First-principles data

Formula; Symmetry; System; Method; Remark; Result
surface reaction Al(CH3CH(CH2)CH3)3I(ads) + ScI2(ads) → Al(CH3CH(CH2)CH3)2I(ads) + Sc(CH3CH(CH2)CH3)I2(ads) on Al3Sc(111) with Al/Sc termination; -; -; rev-vdW-DF2; "the saddle is only one stage's, and another may be higher; the barrier may be too low, as DFT didn't follow the whole path; DFT didn't follow the whole path"; "transition-state Al–C bond length for the bond being broken 3.12 Å; C-Sc bond length in the transition state (forming bond) 2.30 Å; magnitude of the TS imaginary frequency with the slab atoms held fixed 46 1/cm; Bader charge on the adsorbate in the transition state (net) -0.57 e; ΔZPE‡ (forward) -0.04 eV"
gas-phase reaction Hf(CH3O)3Cp + Si(NH2)4 → Hf(CH3O)3(NH2) + Si(NH2)3(cyclo[CHCHCHCHCH]); -; "second reactant: a molecular model of an amino group; surface modeled: silicon nitride"; ωB97X-D3(BJ); another of the model's groups binds in the highest saddle, which may lie too low; "entropy change at 298 K and 1 bar from the separated reactants to the singlet activated complex of step 1 of 2 -215.8 J/(mol K); ΔZPVE (TS minus isolated reactants, singlet PES, step 1 of 2) 8.4 kJ mol⁻¹"
B-Nb2O5; C2/c; H on O's site, on the 8f site with 2 Nb neighbours at a mean 1.94 Å; r2SCAN; -; "H–Nb nearest-neighbour bond length for charge 0 1.90 Å; displacement of H from the lattice site in charge state 0 0.10 Å"
pseudomorphically strained Ta thin film on an adsorbate-free W-terminated WC(0001) substrate; -; 2 ML; r2SCAN+rVV10; -; "WF 5.12 eV; shortest bond from the contact layer to a substrate W atom 2.80 Å; q_Bader per atom (first layer) 0.29 e; magnitude of the Hirshfeld spin population N↑ − N↓ per atom in the top layer 0.00 μ_B; first moment of the top layer's d-projected DOS relative to EF 1.21 eV"
reaction H2* → 2 H* on Al-terminated RuAl(100) precovered with 1.9 tmm per nm²; -; 1.07 nm² cell, tmm: trimethylenemethane; RPBE//rev-vdW-DF2; -; "activation energy from the adsorbed reactant 0.92 eV; transition-state energy relative to the separately adsorbed products 1.18 eV; ETS − E(gas-phase reactant) 0.94 eV; TS energy shift, covered minus clean surface, gas-referenced -0.05 eV"
(CH3)2NNH2 on EtCp-precovered Ru(0001) (1.9 EtCp/nm²); -; 1.59 nm² of surface per periodic cell; RPBE//rev-vdW-DF2; "the same calculation in rev-vdW-DF2 missed its lab check on clean surfaces; the clean surface's cell may differ in width"; ΔE_ads relative to the clean surface (positive = weaker adsorption) 0.81 eV
the reaction CH3OH* → CH2OH* + H* on Si-terminated Mo5Si3(110); -; -; RPBE//rev-vdW-DF2; -; "activation energy from the adsorbed reactant 1.07 eV; ETS − E(gas-phase reactant) 1.13 eV"
gaseous AsO2Cl⁺; -; doublet, cation of: chlorodioxoarsenic; ωB97X-D3(BJ); -; "net atomic charge of arsenic in the Hirshfeld scheme 0.87 e; minimum Hirshfeld atomic charge q(O) -0.17 e; maximum O partial atomic charge (Hirshfeld) 0.05 e; net atomic charge of chlorine in the Hirshfeld scheme 0.25 e; Hirshfeld Nα − Nβ for the As atom 0.03; lowest Hirshfeld spin population among the oxygen atoms 0.02"
neutral Se atom interacting with a neutral Tl atom in vacuum; -; lowest state found, positive when the dipole vector (− to +) points toward Tl; scalar-relativistic r2SCAN; -; "dipole moment μ at an interatomic distance of 0.8 Å -1.49 D; dipole moment μ at an interatomic distance of 0.9 Å -1.07 D; dipole moment μ at an interatomic distance of 1 Å -0.91 D; dipole moment μ at an interatomic distance of 1.1 Å -0.68 D; dipole moment μ at an interatomic distance of 1.2 Å -0.42 D; dipole moment μ at an interatomic distance of 1.3 Å -0.17 D"
the aqueous cleavage of the Si-O bond of Si(OH)3-OH by NH2O⁻; -; 3 further explicit waters, etchant at 1 mol/L, associative path; LC-ωPBE-D3(BJ)/SMD//B3LYP-D4; this method missed its lab check; "Gibbs energy change ΔG for forming the prereaction complex from the separated reactants at 25 °C -28.6 kJ mol⁻¹; ΔG_TS1 relative to the sum of the isolated reactants (Si–O bond making, T = 25 °C) 18.4 kJ mol⁻¹; Gibbs free energy of the intermediate (adduct) relative to the separated reactants at 25 °C 10.2 kJ mol⁻¹; ΔG of TS2 vs. separated reactants (Si–O cleavage, 25 °C) 49.9 kJ mol⁻¹; ΔG(separated reactants → product complex) at 25 °C -3.6 kJ mol⁻¹"
OH-for-S substitution in a free-standing octahedral (1T) ZrS2 monolayer; -; -; HSE06; "depends on the cell's size; not checked against measurements"; formation energy when neutral (from O2 gas, H2 gas and α-S) -1.55 eV
silicon-rich amorphous SiN:H containing 13 at.% hydrogen (modeled as Si52N56H16); -; reaction Si-N + HF → Si-F + H-N of one molecule with one Si-N bond, transition-state structure, one representative bond of initial length 1.75 Å between the attacked Si (bound to 4 N) and the departing N (bound to 3 Si, at 118° and 127° to the bond); r2SCAN+rVV10; "the glass is a bond-switching model; the attacked bond doesn't fully break; a higher saddle may lie on the way"; "imaginary wavenumber ν̃‡ with the spectator glass atoms fixed 169 1/cm; internuclear distance r between the attacked silicon and the leaving nitrogen 1.88 Å; distance between the attacked Si and the F of the molecule 2.17 Å; d(F_molecule–H_transferred) 1.47 Å; distance d(N–H) between the leaving and transferred atoms 1.08 Å"
TiO2 (rutile); -; coherent (111) epitaxy on RuO2, film symmetry Cm, indexed on the ideal rutile cell with a ≤ b; LDA; "not checked against measurements; its symmetry isn't settled"; "unit cell parameter a 4.496 Å; length of lattice vector b 4.496 Å; unit-cell dimension c 2.953 Å; cell volume divided by the number of formula units 29.84 Å³; maximum deviation of the cell angles from 90° 1.7 degrees"
the reaction Si2H6* → SiH3SiH2* + H* on Rh(111) precovered with 6.0 Cl per nm²; -; 1.01 nm² cell; harmonic transition-state theory on optB88-vdW//rev-vdW-DF2; "the same calculation in rev-vdW-DF2 missed its lab check on clean surfaces' barriers; the saddle has no imaginary mode on a rigid slab; the saddle is mainly another motion than the bond's breaking"; log10 of the reactive sticking probability at 300 °C, assuming no blocking by the layer -0.2
SrNiIn4; Cmcm; r2SCAN cell and atomic positions, with b > c > a; HSE06 + Boltzmann transport with a constant mean free path; the same calculation in r2SCAN missed its lab check; "ordinary low-field Hall coefficient RH for B ∥ a at 295 K (negative for electrons) -1.29 ×10⁻¹⁰ m³/C; ordinary RH at 295 K (H ∥ b, low-field limit, negative if electron-like) 0.840 ×10⁻¹⁰ m³/C; low-field ordinary Hall coefficient RH at 295 K for B ∥ c 2.21 ×10⁻¹⁰ m³/C; low-field ordinary Hall constant at 295 K, averaged over field directions (positive if hole-like) 0.586 ×10⁻¹⁰ m³/C"
a regular Si-Si bond with added H near the interface of SiO2 on Si(001) (model 2); -; 1.9 Å into the Si from interface 1; HISS; "one site in one model; the passivant doesn't stay bonded at the defect; the defect moves or rebonds away from this site; includes a wider rearrangement of the stack; the same calculation in HSE06 missed its lab check"; "Fermi energy relative to the Si VBM at which charge states +1 and 0 are equally stable 0.75 eV; Fermi energy relative to the Si VBM at which charge states 0 and -1 are equally stable 1.40 eV"